DFT results

Q: What does DFT (PBEsol) give for ZnCd3Se8 (R-3)?
A: The bulk modulus B is 61 GPa.

Q: What does WC give for TaPd (P4/mmm)?
A: The bulk modulus B is 231 GPa.

Task: estimate the SevenNet-0 (machine-learned potential) result for ZnSnAsSb (I2_12_12_1).
Answer: bulk modulus B 47 GPa

Task: estimate the PET-OMat-S (machine-learned potential) result for Ni2Zr3Ge4 (C2/m).
Answer: bulk modulus B 138 GPa

Task: estimate the DFT (PBEsol) result for Mg2ZnAl3Sb3Te3 (Cm).
Answer: bulk modulus B 46 GPa

Q: What does DFT (r2SCAN) give for NbPd2 (Fmmm)?
A: The bulk modulus B is 208 GPa.

Q: What does DFT-LDA give for WSnF5 (C2/c)?
A: The bulk modulus B is 48 GPa.

Q: What does MACE-MPA-0 (machine-learned potential) give for MnRe3Al2 (Amm2)?
A: The bulk modulus B is 225 GPa.

Task: estimate the PET-OMAD-S (machine-learned potential) result for Hf5TiN5 (C2/m).
Answer: bulk modulus B 226 GPa

Task: estimate the PET-OMAD-S (machine-learned potential) result for Ag2Zn2InGaS6 (P1).
Answer: bulk modulus B 67 GPa

Q: What does DFT (PBEsol) give for Cd4SSe2Te (Amm2)?
A: The bulk modulus B is 51 GPa.

Q: What does DFT (PBEsol) give for FeIr5In4 (P4/mmm)?
A: The bulk modulus B is 207 GPa.

Task: estimate the DFT (r2SCAN) result for Sc6TeS4 (C2/m).
Answer: bulk modulus B 88 GPa

Q: What does DFT (PBEsol) give for MnBeSe2 (P-4m2)?
A: The bulk modulus B is 66 GPa.

Task: estimate the DFT (r2SCAN) result for Mn4Al3GaGe4 (I4mm).
Answer: bulk modulus B 105 GPa

Task: estimate the PET-OMAD-S (machine-learned potential) result for Hf2Zr10AlGaSb4 (Imm2).
Answer: bulk modulus B 105 GPa